harmonic transition-state theory on rev-vdW-DF2 run on the reaction Ru(CH3)Cp(CO)2* → Ru(CH2)Cp(CO)2* + H* on Ru(0001) precovered with 6.3 CH3 per nm², 1.59 nm² cell (remark: this method missed its lab check on clean surfaces' barriers; the layer rearranges into a higher form than its reference, and a lower one may exist; the barrier may be too high, as the path starts above the reactants' lowest state; the search may have missed a lower arrangement of the layer; may be too fast, as any rise to the separated fragments isn't counted) finished: log10 of the forward rate coefficient in s⁻¹ at 200 °C = 7.2, log10 of the forward rate coefficient in s⁻¹ at 300 °C = 8.2, log10 of the forward rate coefficient in s⁻¹ at 400 °C = 8.9
harmonic transition-state theory on r²SCAN+rVV10//rev-vdW-DF2 run on N₂H₄* dissociation into NH₂NH* + H* on the Ir(211) surface at an acac coverage of 1.6 nm⁻², 1.82 nm² cell, acac: acetylacetonate (remark: the same calculation in rev-vdW-DF2 missed its lab check on clean surfaces' barriers; the layer rearranges into a higher form than its reference, and a lower one may exist; the layer has a lower arrangement that the search missed; the layer rearranges into a lower form than its reference; the search may have missed a lower arrangement of the layer) finished: log10 of the forward rate coefficient in s⁻¹ at 200 °C = 7.2, log10 of the forward rate coefficient in s⁻¹ at 300 °C = 8.3, log10 of the forward rate coefficient in s⁻¹ at 400 °C = 9.0, log₁₀(k_−1/s⁻¹), reverse step, per site with θ = 1 for each reacting adsorbate, T = 300 °C = 3.5
harmonic transition-state theory on optB88-vdW//rev-vdW-DF2 run on the reaction cod* + O* → cyclo[CH2CH2CHCHCH2CHCHCH]* + OH* on Rh(100), cod: 1,5-cyclooctadiene (remark: the same calculation in rev-vdW-DF2 missed its lab check on barriers; a lower path, on which other bonds change too, may exist) finished: log10 of the forward rate constant in s⁻¹ at 200 °C, per site at unit coverages = 1.6, log10 of the forward rate constant in s⁻¹ at 300 °C, per site at unit coverages = 3.6, log10 of the forward rate constant in s⁻¹ at 400 °C, per site at unit coverages = 5.0, log₁₀(k_−1/s⁻¹), reverse step, per site with θ = 1 for each reacting adsorbate, T = 300 °C = -0.7